Computed values

Crystal & Theory & Remark & Energy barrier measured from the isolated adsorbed reactants [eV] \\
\hline
the reaction RhCl(PF3)2* + Al* → Rh(PF3)2* + AlCl* on Rh(100) & optB88-vdW//rev-vdW-DF2 & the same calculation in rev-vdW-DF2 missed its lab check; a bond is so stretched that an adsorbate may be little more than its pieces; the barrier may be far too high, as the path may not begin at the reactant's lowest pose & 0.42 \\
reaction CH$_{2}$C* + O* → CHC* + OH* on the Ir(100) surface & RPBE//rev-vdW-DF2 & a stray imaginary mode, so a lower structure may lie near & 1.12 \\